Computed values

- 4H-silicon carbide, antisite Si on the C sublattice adjacent to antisite Si on the C sublattice (Si_C–Si_C), 4H polytype, charge +1, spin 1/2, on the hexagonal site of C and the hexagonal site of C, about Cs symmetry, nucleus: Si with 2 C at 1.81 Å and 2 Si at 2.17 Å, 2.17 Å from the atom with the most spin: HSE (remark: the isotropic part lacks core polarization) isotropic ²⁹Si hyperfine parameter A_iso -23.9 MHz, ²⁹Si anisotropic HFCC A_aniso (A∥ = A_iso + 2A_aniso) -24.3 MHz
- quartz (silica) in P3_221, #154, substitutional C impurity at the Si site adjacent to a substitutional Hf impurity at the Si site (C_Si–Hf_Si), charge +1, spin 1/2, about C1 symmetry, nucleus: Si with 4 O at 1.61 to 1.62 Å, 3.94 Å from the atom with the most spin: HSE (remark: the isotropic part lacks core polarization) isotropic ²⁹Si hyperfine parameter A_iso 1.08 MHz, ²⁹Si anisotropic HFCC A_aniso (A∥ = A_iso + 2A_aniso) -0.24 MHz
- disilicon dinitride oxide (Si2N2O) in Cmc2_1, #36, substitutional C impurity at the N site adjacent to antisite N on the O sublattice (C_N–N_O), charge -1, spin 1/2, about C1 symmetry, nucleus: Si with 1 O at 1.63 Å, 2 N at 1.73 Å and 1 C at 1.79 Å, 1.79 Å from the atom with the most spin: HSE (remark: the isotropic part lacks core polarization) isotropic ²⁹Si hyperfine parameter A_iso 34.6 MHz, ²⁹Si anisotropic HFCC A_aniso (A∥ = A_iso + 2A_aniso) -1.63 MHz
- HfSiO4 in I41/amd, Ti on Hf's site, charge -1, spin 1/2, about D2d symmetry, nucleus: Si with 4 O at 1.61 to 1.63 Å, 2.97 Å from the atom with the most spin, mean of 2 alike: PBEsol on HSE06 geometries (remark: the isotropic part lacks core polarization) isotropic ²⁹Si hyperfine parameter A_iso -0.53 MHz, ²⁹Si anisotropic HFCC A_aniso (A∥ = A_iso + 2A_aniso) -0.53 MHz
- c-silicon, substitutional Au adjacent to substitutional Bi (Au_Si–Bi_Si), charge -1, spin 1/2, about C1 symmetry, nucleus: Si with 3 Si at 2.32 Å and 1 Au at 2.35 Å, 4.13 Å from the atom with the most spin: HSE (remark: rough, as it's sensitive to the k-mesh; the isotropic part lacks core polarization) isotropic ²⁹Si hyperfine parameter A_iso 22.7 MHz, ²⁹Si anisotropic HFCC A_aniso (A∥ = A_iso + 2A_aniso) 0.58 MHz
- β-silicon nitride, substitutional Mg impurity at the Si site adjacent to antisite Si on the N sublattice (Mg_Si–Si_N), charge 0, spin 1/2, on the N site with 3 Si at a mean 1.73 Å, about Cs symmetry, nucleus: Si with 3 N at 1.87 to 1.99 Å, part of the defect, 4.6 Å from the atom with the most spin: DD-PBE0 on HSE06 geometries (remark: the isotropic part lacks core polarization) isotropic ²⁹Si hyperfine parameter A_iso -0.27 MHz, ²⁹Si anisotropic HFCC A_aniso (A∥ = A_iso + 2A_aniso) 0.16 MHz
- zinc-blende SiGe in F-43m, #216, substitutional Se impurity at the Si site (Se_Si), an ordered alloy, charge +1, spin 1/2, about Td symmetry, nucleus: Si with 4 Ge at 2.38 to 2.40 Å, 2.38 Å from the atom with the most spin, mean of 12 alike: DD-PBE0 on HSE06 geometries (remark: the isotropic part lacks core polarization) isotropic ²⁹Si hyperfine parameter A_iso 4.03 MHz, ²⁹Si anisotropic HFCC A_aniso (A∥ = A_iso + 2A_aniso) 0.12 MHz